DFT results

YMnRuSi₂ in I4̄m2, Ru-99 Moessbauer spectrometry
functional: r²SCAN
isomeric shift of ruthenium referred to Ru metal: -0.25 mm/s
Ru quadrupole interaction eQV_zz: 0.12 mm/s
electric field gradient V_zz at Ru: 1.51 ×10²¹ V/m²
Ru-site field-gradient asymmetry parameter: 0.00

Sc₃Ru₂Ge in P4/mmm, Ru-99 Moessbauer spectrometry
functional: r²SCAN
isomeric shift of ruthenium referred to Ru metal: -0.14 mm/s
Ru quadrupole interaction eQV_zz: 0.22 mm/s
electric field gradient V_zz at Ru: 2.84 ×10²¹ V/m²
Ru-site field-gradient asymmetry parameter: 0.00

SrRuO₄Cl in P1̄, Ru-99 Moessbauer spectrometry
functional: r²SCAN
isomeric shift of ruthenium referred to Ru metal: 0.74 mm/s
Ru quadrupole interaction eQV_zz: -0.93 mm/s
electric field gradient V_zz at Ru: -12.0 ×10²¹ V/m²
Ru-site field-gradient asymmetry parameter: 0.36

BaCrRuP2 in I-4m2, 99Ru Mössbauer spectrum
functional: r²SCAN
isomeric shift of ruthenium referred to Ru metal: -0.34 mm/s
Ru quadrupole interaction eQV_zz: 0.25 mm/s
electric field gradient V_zz at Ru: 3.27 ×10²¹ V/m²
Ru-site field-gradient asymmetry parameter: 0.00

Y₁₀RuCd₃ in P6₃/mmc, Ru-99 Moessbauer spectrometry
functional: r²SCAN
isomeric shift of ruthenium referred to Ru metal: 0.34 mm/s
Ru quadrupole interaction eQV_zz: 0.88 mm/s
electric field gradient V_zz at Ru: 11.3 ×10²¹ V/m²
Ru-site field-gradient asymmetry parameter: 0.00

Mo3Fe8Ru in P3m1, 99Ru Mössbauer spectrum
functional: r²SCAN
isomeric shift of ruthenium referred to Ru metal: -0.19 mm/s
Ru quadrupole interaction eQV_zz: 0.04 mm/s
electric field gradient V_zz at Ru: 0.54 ×10²¹ V/m²
Ru-site field-gradient asymmetry parameter: 0.00

Y2Ru3Ga in R-3m, 99Ru Mössbauer spectrum
functional: r²SCAN
isomeric shift of ruthenium referred to Ru metal: -0.05 mm/s
Ru quadrupole interaction eQV_zz: -0.47 mm/s
electric field gradient V_zz at Ru: -6.11 ×10²¹ V/m²
Ru-site field-gradient asymmetry parameter: 0.92

Dy₃Ru₂Ge₃ in Cmcm, Ru-99 Moessbauer spectrometry
functional: r²SCAN
isomeric shift of ruthenium referred to Ru metal: -0.38 mm/s
Ru quadrupole interaction eQV_zz: -0.45 mm/s
electric field gradient V_zz at Ru: -5.82 ×10²¹ V/m²
Ru-site field-gradient asymmetry parameter: 0.51

ScTaRu₂ in P4/mmm, Ru-99 Moessbauer spectrometry
functional: r²SCAN
isomeric shift of ruthenium referred to Ru metal: -0.06 mm/s
Ru quadrupole interaction eQV_zz: 0.05 mm/s
electric field gradient V_zz at Ru: 0.64 ×10²¹ V/m²
Ru-site field-gradient asymmetry parameter: 0.00

Y₂Co₃Ru in R3̄m, Ru-99 Moessbauer spectrometry
functional: r²SCAN
isomeric shift of ruthenium referred to Ru metal: 0.14 mm/s
Ru quadrupole interaction eQV_zz: -0.28 mm/s
electric field gradient V_zz at Ru: -3.65 ×10²¹ V/m²
Ru-site field-gradient asymmetry parameter: 0.00

LiRuF₄ in P2₁/c, Ru-99 Moessbauer spectrometry
functional: r²SCAN
isomeric shift of ruthenium referred to Ru metal: -0.78 mm/s
Ru quadrupole interaction eQV_zz: -1.19 mm/s
electric field gradient V_zz at Ru: -15.4 ×10²¹ V/m²
Ru-site field-gradient asymmetry parameter: 0.63

CaRuO3 in P6322, 99Ru Mössbauer spectrum
functional: r²SCAN
isomeric shift of ruthenium referred to Ru metal: -0.25 mm/s
Ru quadrupole interaction eQV_zz: 0.23 mm/s
electric field gradient V_zz at Ru: 2.92 ×10²¹ V/m²
Ru-site field-gradient asymmetry parameter: 0.08

MgRuAs in Pnma, Ru-99 Moessbauer spectrometry
functional: r²SCAN
isomeric shift of ruthenium referred to Ru metal: -0.51 mm/s
Ru quadrupole interaction eQV_zz: -0.21 mm/s
electric field gradient V_zz at Ru: -2.70 ×10²¹ V/m²
Ru-site field-gradient asymmetry parameter: 0.54

Y₅RuSi₂ in Pbam, Ru-99 Moessbauer spectrometry
functional: r²SCAN
isomeric shift of ruthenium referred to Ru metal: 0.33 mm/s
Ru quadrupole interaction eQV_zz: -1.11 mm/s
electric field gradient V_zz at Ru: -14.4 ×10²¹ V/m²
Ru-site field-gradient asymmetry parameter: 0.52

Y₃Ru₂Sn₃ in C2/m, Ru-99 Moessbauer spectrometry
functional: r²SCAN
isomeric shift of ruthenium referred to Ru metal: -0.32 mm/s
Ru quadrupole interaction eQV_zz: 1.22 mm/s
electric field gradient V_zz at Ru: 15.8 ×10²¹ V/m²
Ru-site field-gradient asymmetry parameter: 0.61

La₅Ru₂Te₂ in Cmce, Ru-99 Moessbauer spectrometry
functional: r2SCAN+rVV10
isomeric shift of ruthenium referred to Ru metal: 0.23 mm/s
Ru quadrupole interaction eQV_zz: -0.07 mm/s
electric field gradient V_zz at Ru: -0.93 ×10²¹ V/m²
Ru-site field-gradient asymmetry parameter: 0.79

Y3Ni2Ru in P4/mmm, 99Ru Mössbauer spectrum
functional: r²SCAN
isomeric shift of ruthenium referred to Ru metal: -0.10 mm/s
Ru quadrupole interaction eQV_zz: 0.29 mm/s
electric field gradient V_zz at Ru: 3.70 ×10²¹ V/m²
Ru-site field-gradient asymmetry parameter: 0.00

Ta2VRu in Fm-3m, 99Ru Mössbauer spectrum
functional: r²SCAN
isomeric shift of ruthenium referred to Ru metal: 0.15 mm/s
Ru quadrupole interaction eQV_zz: 0.00 mm/s

Ru2GaB in Cmcm, 99Ru Mössbauer spectrum
functional: r²SCAN
isomeric shift of ruthenium referred to Ru metal: -0.39 mm/s
Ru quadrupole interaction eQV_zz: -0.54 mm/s
electric field gradient V_zz at Ru: -6.95 ×10²¹ V/m²
Ru-site field-gradient asymmetry parameter: 0.18

ScZr₂Ru in P4mm, Ru-99 Moessbauer spectrometry
functional: r²SCAN
isomeric shift of ruthenium referred to Ru metal: -0.03 mm/s
Ru quadrupole interaction eQV_zz: 0.20 mm/s
electric field gradient V_zz at Ru: 2.64 ×10²¹ V/m²
Ru-site field-gradient asymmetry parameter: 0.00

Fe₃Ni₁₂Ru in P4/mmm, Ru-99 Moessbauer spectrometry
functional: r²SCAN
isomeric shift of ruthenium referred to Ru metal: -0.06 mm/s
Ru quadrupole interaction eQV_zz: 0.04 mm/s
electric field gradient V_zz at Ru: 0.48 ×10²¹ V/m²
Ru-site field-gradient asymmetry parameter: 0.00

YRuPtSi2 in I-4m2, 99Ru Mössbauer spectrum
functional: r²SCAN
isomeric shift of ruthenium referred to Ru metal: -0.40 mm/s
Ru quadrupole interaction eQV_zz: -0.30 mm/s
electric field gradient V_zz at Ru: -3.92 ×10²¹ V/m²
Ru-site field-gradient asymmetry parameter: 0.00

Ru₂ZrAl in P4/mmm, Ru-99 Moessbauer spectrometry
functional: r²SCAN
isomeric shift of ruthenium referred to Ru metal: -0.29 mm/s
Ru quadrupole interaction eQV_zz: -0.53 mm/s
electric field gradient V_zz at Ru: -6.78 ×10²¹ V/m²
Ru-site field-gradient asymmetry parameter: 0.22

La₆Co₂Ru in C2/m, Ru-99 Moessbauer spectrometry
functional: r²SCAN
isomeric shift of ruthenium referred to Ru metal: 0.41 mm/s
Ru quadrupole interaction eQV_zz: -0.36 mm/s
electric field gradient V_zz at Ru: -4.60 ×10²¹ V/m²
Ru-site field-gradient asymmetry parameter: 0.28

C₅H₅Cl₂Ru in C2/c, Ru-99 Moessbauer spectrometry
functional: r2SCAN+rVV10
isomeric shift of ruthenium referred to Ru metal: -0.61 mm/s
Ru quadrupole interaction eQV_zz: 0.62 mm/s
electric field gradient V_zz at Ru: 8.04 ×10²¹ V/m²
Ru-site field-gradient asymmetry parameter: 0.90

Tl₃RuBr₇ in P1, Ru-99 Moessbauer spectrometry
functional: r2SCAN+rVV10
isomeric shift of ruthenium referred to Ru metal: -0.49 mm/s
Ru quadrupole interaction eQV_zz: 1.01 mm/s
electric field gradient V_zz at Ru: 13.1 ×10²¹ V/m²
Ru-site field-gradient asymmetry parameter: 0.08

EuRu2As2 in I4/mmm, 99Ru Mössbauer spectrum
functional: r²SCAN
isomeric shift of ruthenium referred to Ru metal: -0.57 mm/s
Ru quadrupole interaction eQV_zz: 0.20 mm/s
electric field gradient V_zz at Ru: 2.53 ×10²¹ V/m²
Ru-site field-gradient asymmetry parameter: 0.00

Y₂Mg₂Ru in I4/mmm, Ru-99 Moessbauer spectrometry
functional: r²SCAN
isomeric shift of ruthenium referred to Ru metal: -0.04 mm/s
Ru quadrupole interaction eQV_zz: 0.42 mm/s
electric field gradient V_zz at Ru: 5.48 ×10²¹ V/m²
Ru-site field-gradient asymmetry parameter: 0.00

Hf3Ru in Immm, 99Ru Mössbauer spectrum
functional: r²SCAN
isomeric shift of ruthenium referred to Ru metal: 0.01 mm/s
Ru quadrupole interaction eQV_zz: -0.32 mm/s
electric field gradient V_zz at Ru: -4.14 ×10²¹ V/m²
Ru-site field-gradient asymmetry parameter: 0.52

Sc₂RuPt₃Si₄ in P4̄m2, Ru-99 Moessbauer spectrometry
functional: r²SCAN
isomeric shift of ruthenium referred to Ru metal: -0.36 mm/s
Ru quadrupole interaction eQV_zz: 0.04 mm/s
electric field gradient V_zz at Ru: 0.47 ×10²¹ V/m²
Ru-site field-gradient asymmetry parameter: 0.00

V₄FeRu in P4/mmm, Ru-99 Moessbauer spectrometry
functional: r²SCAN
isomeric shift of ruthenium referred to Ru metal: 0.13 mm/s
Ru quadrupole interaction eQV_zz: -0.19 mm/s
electric field gradient V_zz at Ru: -2.48 ×10²¹ V/m²
Ru-site field-gradient asymmetry parameter: 0.00

La₁₁Ru₃C₁₈ in R3̄, Ru-99 Moessbauer spectrometry
functional: r²SCAN
isomeric shift of ruthenium referred to Ru metal: 0.06 mm/s
Ru quadrupole interaction eQV_zz: 1.14 mm/s
electric field gradient V_zz at Ru: 14.7 ×10²¹ V/m²
Ru-site field-gradient asymmetry parameter: 0.26